First-principles data

When the etch reaction ZrF4(s) + Hacac(g) → ZrF3(acac)(g) + HF(g) of ZrF4 (bulk) [C2/c] is calculated with ωB97M-V//r2SCAN+rVV10 (remark: only r2SCAN+rVV10 has a lab check's verdict), the total reaction energy per atom removed is 2.32 eV.
We ran ωB97M-V//ωB97X-D3(BJ) on the gas-phase electron-impact dissociative ionization As(SiH3)3 + e⁻ → SiH3⁺ + As(SiH3)2 + 2e⁻ (remark: not checked against measurements) and found that its 0 K thermochemical threshold energy is 10.86 eV.
We ran PBE0-D4//rev-vdW-DF2 on solid Al(CH2SiMe3)3 (CH2SiMe3 has SMILES C[Si](C)(C)[CH2-]) (molecular solid, P-1, 2 f.u. per primitive cell, assumed isostructural with the indium analogue) (remark: the same calculation in rev-vdW-DF2 missed its lab check on differences between like compounds) and found that its vibrationless sublimation energy Δ_subE at 0 K is 114.7 kJ mol⁻¹, its enthalpy of sublimation at 298 K, estimated as the static sublimation energy minus 2RT is 109.7 kJ mol⁻¹ and its D4 vdW part of the vibrationless sublimation energy is 136.0 kJ mol⁻¹.
When substitutional C at the Sc site 0.2 Å below the Al/Sc-terminated Al3Sc(111) surface (C moves off-site on relaxation) is calculated with rev-vdW-DF2 (remark: this method missed its lab check on pure metals; metastable, as a structure with a displaced host atom lies lower), the ΔE for host + CH4(g) → host with C in place of one Sc + 2 H2(g) + Sc(s) is 4.02 eV and the segregation energy E_seg with respect to the same type of site at a depth of 4.9 Å (negative if this site is favoured) is -0.49 eV.
When Al(CH3)Br2 on the Al-terminated (110) surface of Al3Ta is calculated with r2SCAN+rVV10//rev-vdW-DF2 (remark: the same calculation in rev-vdW-DF2 missed its lab check on binding energies), the harmonic Gibbs free energy of adsorption at 10 Pa and 200 °C is -0.88 eV, the harmonic Gibbs free energy of adsorption at 10 Pa and 300 °C is -0.61 eV and the harmonic Gibbs free energy of adsorption at 10 Pa and 400 °C is -0.35 eV.
We ran r2SCAN+rVV10 on wz-AlN:Ca,Ta with 8.33% Ca and 4.17% Ta as percentages of all cation sites (zero external stress, single Al42Ca4Ta2N48 SQS cell, lowest-lying free (unconstrained) switching path found, 48-f.u. cell) and found that its volume per cation site (TS) is 22.31 Å^3, its c/a at the transition state is 1.587 and its calculated band gap Eg (at the transition state) is 2.46 eV.
We ran CCSD(T)//ωB97X-D3(BJ) on the splitting of a free CH2FCHF2 molecule into neutral CHF2CHF and H fragments (parent molecule: 1,1,2-trifluoroethane) (remark: not checked against measurements) and found that its bond strength (BDE, 0 K) is 4.31 eV.
When the loss of H⁺ from [Zn(HSO4)(H2O)5]⁺ to give [Zn(SO4)(H2O)5] in water (ligand, in any protonation state: sulfate) is calculated with LC-ωPBE-D3(BJ)/SMD//B3LYP-D4 with no outer waters and a literature proton hydration energy (remark: the same calculation in ωB97M-V/SMD missed its lab check; the method's mean absolute error on like measurements is 4.1 log units), the pKa value at 25 °C is -1.2.
We ran rev-vdW-DF2 on r2SCAN+rVV10 geometries on the reaction Si-N + HF → Si-F + H-N of one molecule with one Si-N bond in amorphous Si3N4 (at one 1.66 Å bond picked for a low transition state, with the attacked Si bonded to 4 N, and the leaving N to 3 Si at angles of 113° and 121° to the bond) (remark: barely checked against measurements; a learned potential made the glass; probably about 0.2 eV too low, to judge by coupled cluster on molecules; the attacked bond doesn't fully break) and found that its ΔE‡ (relative to the separated gas molecule and glass) is -0.23 eV and its Ea (from the molecule's lowest state next to the bond) is 0.28 eV.
When the gas-phase reaction Te(OiPr)2 → TeH(OiPr) + Me2CO is calculated with transition-state theory on ωB97M-V//PBE0-D3(BJ) (remark: not checked against measurements), the common logarithm of the unimolecular rate coefficient in the high-pressure limit (s⁻¹), 200 °C is -6.9, the common logarithm of the unimolecular rate coefficient in the high-pressure limit (s⁻¹), 300 °C is -3.3 and the common logarithm of the unimolecular rate coefficient in the high-pressure limit (s⁻¹), 400 °C is -0.8.
We ran r²SCAN on Al on Mg's site next to interstitial H in MgO [Fm-3m] (charge 0, atom: O with 1 Al at 1.79 Å and 4 Mg at 2.00 to 2.26 Å, 1.8 Å from the defect) and found that its O Bader charge q (ground state) is -1.67 e and its defect-induced change in the Bader charge on oxygen is 0.00 e.
We ran LAK on r2SCAN geometries on an In atom (neighbours O at 2.07, 2.07, 2.11, 2.16 and 2.23 Å; nearest metal In at 3.21 Å; 4.39 Å from the defect) at an O vacancy holding one H (charge 0; as H on metal; the missing O was bonded to 3 In and 1 Ga; nearest metals Ga at 1.6 Å, In at 2.3 Å, In at 2.5 Å, In at 3.6 Å and Ga at 3.8 Å) in amorphous In-Ga-Zn-O (In:Ga:Zn = 3:1:1) (remark: a learned potential made the glass; it may ionize in a larger cell; this form is never the stable one in HSE06) and found that its local s spin magnetization inside the PAW sphere is 0.004 electrons, its l = 1 projected spin population in the atom's PAW augmentation sphere is 0.001 electrons and its d component of the site-projected spin magnetisation (PAW sphere) is 0.001 electrons.